{"compound": "BiScS3", "space_group": "Pnma, orthorhombic", "system": "(0 0 1) surface, against: InP", "method": "r2SCAN+rVV10", "VBM depth below vacuum (semi-local functional) [eV]": 6.13, "semi-local DFT electron affinity (EA) [eV]": 4.41}
{"compound": "galena (PbS)", "space_group": "Fm-3m", "system": "(100) surface, atoms: as cut", "method": "r2SCAN+rVV10", "VBM depth below vacuum (semi-local functional) [eV]": 4.33, "semi-local DFT electron affinity (EA) [eV]": 3.74, "expt.": "PbS (Fm-3m): ionisation energy = 5 eV (photoemission threshold), electron affinity = 4.6 eV (300 K)"}
{"compound": "Sr3TiO5", "space_group": "I4/mcm", "system": "(100) surface", "method": "r2SCAN+rVV10", "remark": "the crystal distorts in a learned potential", "VBM depth below vacuum (semi-local functional) [eV]": 1.91, "semi-local DFT electron affinity (EA) [eV]": -1.51}
{"compound": "rhombohedral LaOF", "system": "(0001) surface", "method": "r2SCAN+rVV10", "VBM depth below vacuum (semi-local functional) [eV]": 6.03, "semi-local DFT electron affinity (EA) [eV]": 1.41}
{"compound": "MnV2O5", "space_group": "Cmcm, orthorhombic", "system": "(0 1 1) surface", "method": "r2SCAN+rVV10", "VBM depth below vacuum (semi-local functional) [eV]": 6.01, "semi-local DFT electron affinity (EA) [eV]": 4.53}
{"compound": "KBiO2", "space_group": "C2/c", "system": "(10-1) surface", "method": "r2SCAN+rVV10", "VBM depth below vacuum (semi-local functional) [eV]": 5.62, "semi-local DFT electron affinity (EA) [eV]": 3.59}
{"compound": "ScAlCO", "space_group": "P6_3mc, hexagonal", "system": "(11-20) surface", "method": "r2SCAN+rVV10", "VBM depth below vacuum (semi-local functional) [eV]": 4.30, "semi-local DFT electron affinity (EA) [eV]": 2.80}
{"compound": "Sr2ZnMoO6", "space_group": "P2_1/c, monoclinic", "system": "(1 0 0) surface", "method": "r2SCAN+rVV10", "VBM depth below vacuum (semi-local functional) [eV]": 6.47, "semi-local DFT electron affinity (EA) [eV]": 3.98}
{"compound": "orthorhombic SrPbO3", "space_group": "Pnma", "system": "(121) surface", "method": "r2SCAN+rVV10", "VBM depth below vacuum (semi-local functional) [eV]": 6.66, "semi-local DFT electron affinity (EA) [eV]": 5.63}
{"compound": "spinel CoCr2O4", "space_group": "Fd-3m", "system": "(310) surface", "method": "r2SCAN+rVV10", "remark": "from the mean of two faces 0.7 eV apart", "VBM depth below vacuum (semi-local functional) [eV]": 4.85, "semi-local DFT electron affinity (EA) [eV]": 3.21}
{"compound": "sodalite-type Cd4Al6O12Te", "system": "(2 1 0) surface, against: InP", "method": "r2SCAN+rVV10", "VBM depth below vacuum (semi-local functional) [eV]": 7.14, "semi-local DFT electron affinity (EA) [eV]": 4.03}
{"compound": "stannite CuZn2InS4", "space_group": "I-42m, tetragonal", "system": "(1 1 0) surface", "method": "r2SCAN+rVV10", "VBM depth below vacuum (semi-local functional) [eV]": 5.51, "semi-local DFT electron affinity (EA) [eV]": 4.30}
{"compound": "BaSr2MgSi2O8", "space_group": "P-3m1, trigonal", "system": "(01-11) surface, atoms: as cut", "method": "r2SCAN+rVV10", "VBM depth below vacuum (semi-local functional) [eV]": 2.19, "semi-local DFT electron affinity (EA) [eV]": -3.58}
{"compound": "BaLa2ZnO5", "space_group": "I4/mcm, tetragonal", "system": "(1 1 2) surface", "method": "DFT-r2SCAN", "VBM depth below vacuum (semi-local functional) [eV]": 4.85, "semi-local DFT electron affinity (EA) [eV]": 1.26}
{"compound": "TiGeO4", "space_group": "Cmmm, orthorhombic", "system": "(1 0 0) surface", "method": "DFT-r2SCAN", "VBM depth below vacuum (semi-local functional) [eV]": 7.77, "semi-local DFT electron affinity (EA) [eV]": 6.06}
{"compound": "sodalite-type Ca4Al6O13", "system": "(1 1 0) surface", "method": "DFT-r2SCAN", "remark": "a learned potential puts a cut that couldn't be used 0.45 J/m² lower", "VBM depth below vacuum (semi-local functional) [eV]": 6.91, "semi-local DFT electron affinity (EA) [eV]": 2.39}
{"compound": "Sr4Bi6O19", "space_group": "I23, cubic", "system": "(1 1 0) surface", "method": "DFT-r2SCAN", "remark": "a learned potential puts a cut that couldn't be used 0.17 J/m² lower", "VBM depth below vacuum (semi-local functional) [eV]": 6.02, "semi-local DFT electron affinity (EA) [eV]": 5.31}
{"compound": "Ti3GeO8", "space_group": "Cmmm, orthorhombic", "system": "(1 0 0) surface", "method": "r2SCAN+rVV10", "VBM depth below vacuum (semi-local functional) [eV]": 7.57, "semi-local DFT electron affinity (EA) [eV]": 5.62}
{"compound": "KBi5Nb4O18", "space_group": "Cm, monoclinic", "system": "(1 5 1) surface", "method": "r2SCAN+rVV10", "remark": "from the mean of two unlike faces", "VBM depth below vacuum (semi-local functional) [eV]": 6.77, "semi-local DFT electron affinity (EA) [eV]": 3.65}
{"compound": "BiBO3", "space_group": "P2_1/c, monoclinic", "system": "(0 1 0) surface, against: water", "method": "r2SCAN+rVV10", "remark": "about 1.0 eV less on a face of like energy", "VBM depth below vacuum (semi-local functional) [eV]": 6.03, "semi-local DFT electron affinity (EA) [eV]": 2.34}
{"compound": "CuAlTeSe", "space_group": "I2_12_12_1, orthorhombic", "system": "(1 1 0) surface", "method": "DFT-r2SCAN", "VBM depth below vacuum (semi-local functional) [eV]": 5.23, "semi-local DFT electron affinity (EA) [eV]": 3.99}
{"compound": "ordered CuIn0.5Al0.5Se2", "space_group": "I-4, tetragonal", "system": "(1 1 0) surface", "method": "DFT-r2SCAN", "VBM depth below vacuum (semi-local functional) [eV]": 5.21, "semi-local DFT electron affinity (EA) [eV]": 4.39}
{"compound": "pyroxene-type BiGaO3", "system": "(0 1 2) surface, against: GaAs", "method": "DFT-r2SCAN", "VBM depth below vacuum (semi-local functional) [eV]": 6.49, "semi-local DFT electron affinity (EA) [eV]": 4.11}
{"compound": "Cs4IrO4", "space_group": "C2/m", "system": "(010) surface", "method": "r2SCAN+rVV10", "VBM depth below vacuum (semi-local functional) [eV]": 3.36, "semi-local DFT electron affinity (EA) [eV]": 2.36}
{"compound": "Li2Tl2GeTe4", "space_group": "Ibam, orthorhombic", "system": "(0 1 0) surface", "method": "r2SCAN+rVV10", "VBM depth below vacuum (semi-local functional) [eV]": 5.42, "semi-local DFT electron affinity (EA) [eV]": 4.81}
{"compound": "Cu2ZnSiTe4", "space_group": "I-42m, tetragonal", "system": "(0 0 1) surface", "method": "r2SCAN+D3", "VBM depth below vacuum (semi-local functional) [eV]": 4.43, "semi-local DFT electron affinity (EA) [eV]": 3.90}
{"compound": "HgMnCl4", "space_group": "P2/m, monoclinic", "system": "(1 0 0) surface", "method": "r2SCAN+rVV10", "VBM depth below vacuum (semi-local functional) [eV]": 6.96, "semi-local DFT electron affinity (EA) [eV]": 5.14}
{"compound": "BaLa7Mg5Nb3O24", "space_group": "P1, triclinic", "system": "(1 0 0) surface, against: InP", "method": "DFT-r2SCAN", "VBM depth below vacuum (semi-local functional) [eV]": 5.73, "semi-local DFT electron affinity (EA) [eV]": 1.97}
{"compound": "double perovskite Ba2NiWO6", "system": "(1 1 1) surface, atoms: as cut", "method": "r2SCAN+rVV10", "VBM depth below vacuum (semi-local functional) [eV]": 3.93, "semi-local DFT electron affinity (EA) [eV]": 0.89}
{"compound": "Zn4P6ON12", "space_group": "I-43m, cubic", "system": "(1 0 0) surface, atoms: as cut", "method": "r2SCAN+rVV10", "VBM depth below vacuum (semi-local functional) [eV]": 6.09, "semi-local DFT electron affinity (EA) [eV]": 2.61}
{"compound": "LaSF", "space_group": "P4/nmm, tetragonal", "system": "(1 0 0) surface, atoms: as cut", "method": "r2SCAN+rVV10", "VBM depth below vacuum (semi-local functional) [eV]": 4.19, "semi-local DFT electron affinity (EA) [eV]": 2.37}
{"compound": "ScSeS", "space_group": "C2/m, monoclinic", "system": "(2 0 1) surface", "method": "r2SCAN+rVV10", "VBM depth below vacuum (semi-local functional) [eV]": 6.86, "semi-local DFT electron affinity (EA) [eV]": 5.66}